First-principles data

harmonic transition-state theory on rev-vdW-DF2 run on reaction SiClCH3* → CH3* + SiCl* on Mo/Si-terminated tetragonal MoSi2(110) (remark: this method missed its lab check on barriers) finished: log₁₀ of the forward rate constant k_f (s⁻¹) at 200 °C = 2.3, log₁₀ of the forward rate constant k_f (s⁻¹) at 300 °C = 4.1, log₁₀ of the forward rate constant k_f (s⁻¹) at 400 °C = 5.4, log10 of the reverse rate constant in s⁻¹ at 300 °C, per site at unit coverages = 8.9
harmonic transition-state theory on optB88-vdW//rev-vdW-DF2 run on surface reaction SiBr2Cl2(a) → SiBrCl2(a) + Br(a) on the Si termination of HfSi(210) (unit cell axes b < c < a) (remark: the same calculation in rev-vdW-DF2 missed its lab check on barriers) finished: log₁₀ of the forward rate constant k_f (s⁻¹) at 200 °C = 11.0, log₁₀ of the forward rate constant k_f (s⁻¹) at 300 °C = 11.3, log₁₀ of the forward rate constant k_f (s⁻¹) at 400 °C = 11.5, log10 of the reverse rate constant in s⁻¹ at 300 °C, per site at unit coverages = -9.6, log10 of the reactive sticking probability at 300 °C = 0.0
harmonic transition-state theory on r2SCAN+rVV10//rev-vdW-DF2 run on reaction SiBr* + H* → HBr* + Si* on Si-terminated ZrSi2(021) (axes c < a < b) (remark: the same calculation in rev-vdW-DF2 missed its lab check on barriers; only an estimate, as no saddle converged) finished: log10(k_f/s⁻¹) at 200 °C, per site at unit coverages = -6.7, log10(k_f/s⁻¹) at 300 °C, per site at unit coverages = -3.3, log10(k_f/s⁻¹) at 400 °C, per site at unit coverages = -0.9, log10 of the reverse rate constant in s⁻¹ at 300 °C, per site at unit coverages = 11.3
harmonic transition-state theory on r2SCAN+rVV10//rev-vdW-DF2 run on reaction Sc(Me-amd)3* → Sc(Me-amd)2* + Me-amd* on Al/Sc-terminated Al3Sc(111) precovered with 6.9 CH3 per nm², 2.03 nm² cell, Me-amd: N,N'-dimethylacetamidinate (remark: the same calculation in rev-vdW-DF2 missed its lab check on clean surfaces' barriers; the layer rearranges into a higher form than its reference, and a lower one may exist; no saddle, and the path may rise further; may be too fast, as any rise to the separated fragments isn't counted) finished: log₁₀ of the forward rate constant k_f (s⁻¹) at 200 °C = -5.3, log₁₀ of the forward rate constant k_f (s⁻¹) at 300 °C = -3.0, log₁₀ of the forward rate constant k_f (s⁻¹) at 400 °C = -1.4, decadic logarithm of the reactive sticking coefficient at 300 °C in the absence of blocking by the layer = -15.1